Computed values

Cd2PCl (P4mm, No. 99) by rev-vdW-DF2 => volume 24.2 Å³ per atom
FeCo2B (Pnma, No. 62) by DFT-PBE => volume 9.5 Å³ per atom